Simulation summary

garnet-type Ga2Ca3Ge3O12, T = 600 K / DFT-r2SCAN / cubic-to-harmonic force ratio in percent at classical thermal displacements 21 / 100 × τ_4ph⁻¹/τ_total⁻¹ for heat-carrying modes 6 / coherence contribution to lattice thermal conductivity in percent 29
wurtzite InN, T = 300 K / DFT-r2SCAN / cubic-to-harmonic force ratio in percent at classical thermal displacements 17 / 100 × τ_4ph⁻¹/τ_total⁻¹ for heat-carrying modes 10 / coherence contribution to lattice thermal conductivity in percent 0.00
TeSe2 (P2_1), T = 300 K / r²SCAN+rVV10 / cubic-to-harmonic force ratio in percent at classical thermal displacements 21 / 100 × τ_4ph⁻¹/τ_total⁻¹ for heat-carrying modes 10 / coherence contribution to lattice thermal conductivity in percent 5
ordered In1.5Ga0.5O3 (Ia-3), T = 300 K / DFT-r2SCAN / cubic-to-harmonic force ratio in percent at classical thermal displacements 15 / 100 × τ_4ph⁻¹/τ_total⁻¹ for heat-carrying modes 3 / coherence contribution to lattice thermal conductivity in percent 11